Computed values

## 2H-MoTe$_{2}$:Se (P63/mmc, [Se] = 5.4×10²⁰ cm⁻³, 2.08% of Te sites), bulk layered crystal, periodic array of neutral dopants, at the undoped r2SCAN+rVV10 lattice, no spin-orbit coupling
TASK on r2SCAN+rVV10 geometries results
remark: not checked against measurements
shift of the valence band edge on doping (aligned at the host's cores): 0.007 eV
spectral weight kept by the valence band edge: 100 %
share of the valence band edge on Se: 0.6 %
shift of the conduction band edge on doping (aligned at the host's cores): 0.007 eV
spectral weight kept by the conduction band edge: 94 %
share of the conduction band edge on Se: 0.4 %

## Se-doped AlP (F-43m, 3.8×10²⁰ cm⁻³, 1.56% of P sites substituted), periodic array of neutral dopants, at the undoped r2SCAN lattice, no spin-orbit coupling
LAK on r2SCAN geometries results
remark: not checked against measurements
shift of the valence band edge on doping (aligned at the host's cores): -0.024 eV
spectral weight kept by the valence band edge: 98 %
share of the valence band edge on Se: 0.4 %
shift of the conduction band edge on doping (aligned at the host's cores): -0.029 eV
spectral weight kept by the conduction band edge: 99 %
share of the conduction band edge on Se: 1.3 %

## Si-doped BAs (F-43m, 5.7×10²⁰ cm⁻³, 1.56% of B sites substituted), periodic array of neutral dopants, at the undoped r2SCAN lattice, no spin-orbit coupling
r2SCAN results
remark: not checked against measurements
shift of the valence band edge on doping (aligned at the host's cores): -0.026 eV
spectral weight kept by the valence band edge: 100 %
share of the valence band edge on Si: 0.5 %
shift of the conduction band edge on doping (aligned at the host's cores): -0.069 eV
spectral weight kept by the conduction band edge: 99 %
share of the conduction band edge on Si: 2.6 %

## Se-doped BAs (F-43m, 5.7×10²⁰ cm⁻³, 1.56% of As sites substituted), periodic array of neutral dopants, at the undoped r2SCAN lattice, no spin-orbit coupling
r2SCAN results
remark: not checked against measurements
shift of the valence band edge on doping (aligned at the host's cores): -0.036 eV
spectral weight kept by the valence band edge: 99 %
share of the valence band edge on Se: 0.6 %
shift of the conduction band edge on doping (aligned at the host's cores): -0.061 eV
spectral weight kept by the conduction band edge: 97 %
share of the conduction band edge on Se: 3.0 %

## cubic SrTiO$_{3}$ (Pm-3m) doped with La on 6.25% of the Sr sites (1.0×10²¹ cm⁻³), periodic array of neutral dopants, at the undoped r2SCAN lattice, no spin-orbit coupling
TASK on r2SCAN geometries results
remark: not checked against measurements; forms that distort the whole host were lower
shift of the valence band edge on doping (aligned at the host's cores): -0.062 eV
spectral weight kept by the valence band edge: 99 %
share of the valence band edge on La: 0.2 %
shift of the conduction band edge on doping (aligned at the host's cores): 0.068 eV
spectral weight kept by the conduction band edge: 100 %
share of the conduction band edge on La: 0.2 %

## 2H-MoS$_{2}$:Os (P63/mmc, [Os] = 7.7×10²⁰ cm⁻³, 4.17% of Mo sites), bulk layered crystal, periodic array of neutral dopants, at the undoped r2SCAN+rVV10 lattice, site symmetry mm2, no spin-orbit coupling
TASK on r2SCAN+rVV10 geometries results
remark: not checked against measurements
shift of the valence band edge on doping (aligned at the host's cores): -0.076 eV
spectral weight kept by the valence band edge: 87 %
share of the valence band edge on Os: 6.9 %
shift of the conduction band edge on doping (aligned at the host's cores): 0.013 eV
spectral weight kept by the conduction band edge: 77 %
share of the conduction band edge on Os: 1.4 %

## wurtzite CdSe (P63mc) with Br on 6.25% of the Se sites (1.1×10²¹ cm⁻³), periodic array of neutral dopants, at the undoped r2SCAN+rVV10 lattice, no spin-orbit coupling
r2SCAN results
remark: not checked against measurements
shift of the valence band edge on doping (aligned at the host's cores): -0.052 eV
spectral weight kept by the valence band edge: 87 %
share of the valence band edge on Br: 0.4 %
shift of the conduction band edge on doping (aligned at the host's cores): -0.116 eV
spectral weight kept by the conduction band edge: 99 %
share of the conduction band edge on Br: 1.8 %

## InGaZnO$_{4}$ (space group R3m) doped with 1.4×10²¹ cm⁻³ S on 2.78% of the O sites, crystal with Ga and Zn in separate layers, periodic array of neutral dopants, site beside 1 Ga and 3 Zn, at the undoped r2SCAN lattice, site symmetry m, no spin-orbit coupling
LAK on r2SCAN geometries results
remark: not checked against measurements; another form is close in energy, and other methods may prefer it
shift of the valence band edge on doping (aligned at the host's cores): 0.228 eV
spectral weight kept by the valence band edge: 60 %
share of the valence band edge on S: 21 %
shift of the conduction band edge on doping (aligned at the host's cores): 0.099 eV
spectral weight kept by the conduction band edge: 97 %
share of the conduction band edge on S: 1.1 %

## Bi-doped 4H-SiC (P6₃mc, 0.781% of Si sites substituted, 3.8×10²⁰ cm⁻³), periodic array of neutral dopants, site beside 4 C (quasi-cubic), at the undoped r2SCAN lattice, site symmetry 3m, no spin-orbit coupling
LAK on r2SCAN geometries results
remark: not checked against measurements; another form is close in energy, and other methods may prefer it
shift of the valence band edge on doping (aligned at the host's cores): -0.003 eV
spectral weight kept by the valence band edge: 98 %
share of the valence band edge on Bi: 0.6 %
spin splitting of the valence band edge (minority minus majority): 0.008 eV
shift of the conduction band edge on doping (aligned at the host's cores): -0.007 eV
spectral weight kept by the conduction band edge: 83 %

## rutile GeO2 (P42/mnm) with Mo on 6.25% of the Ge sites (2.2×10²¹ cm⁻³), periodic array of neutral dopants, at the undoped r2SCAN lattice, no spin-orbit coupling
r2SCAN results
remark: not checked against measurements
shift of the valence band edge on doping (aligned at the host's cores): -0.032 eV
spectral weight kept by the valence band edge: 99 %
share of the valence band edge on Mo: 0.2 %
spin splitting of the valence band edge (minority minus majority): 0.016 eV
shift of the conduction band edge on doping (aligned at the host's cores): 0.279 eV
spectral weight kept by the conduction band edge: 91 %

## α-Ga$_{2}$O$_{3}$ (R-3c) doped with Sn on 6.25% of the Ga sites (2.6×10²¹ cm⁻³), periodic array of neutral dopants, at the undoped r2SCAN lattice, no spin-orbit coupling
HSE06 on r2SCAN geometries results
remark: not checked against measurements
shift of the valence band edge on doping (aligned at the host's cores): -0.106 eV
spectral weight kept by the valence band edge: 98 %
share of the valence band edge on Sn: 0.3 %
shift of the conduction band edge on doping (aligned at the host's cores): -0.461 eV
spectral weight kept by the conduction band edge: 97 %
share of the conduction band edge on Sn: 8.7 %

## cubic SrTiO3 (Pm-3m) with Sn on 6.25% of the Ti sites (1.0×10²¹ cm⁻³), periodic array of neutral dopants, at the undoped r2SCAN lattice, no spin-orbit coupling
r2SCAN results
remark: not checked against measurements; forms that distort the whole host were lower
shift of the valence band edge on doping (aligned at the host's cores): -0.023 eV
spectral weight kept by the valence band edge: 100 %
share of the valence band edge on Sn: 0.0 %
shift of the conduction band edge on doping (aligned at the host's cores): 0.056 eV
spectral weight kept by the conduction band edge: 74 %
share of the conduction band edge on Sn: 0.0 %